Calculated properties

compound; symmetry; case; method; lattice thermal conductivity along the a axis [W/(m K)]; lattice thermal conductivity along the b axis [W/(m K)]; κ_lat (c axis) [W/(m K)]
NbP4O12; C2/c, No. 15; 300 K; DFT (r2SCAN); 3.3; 1.8; 1.8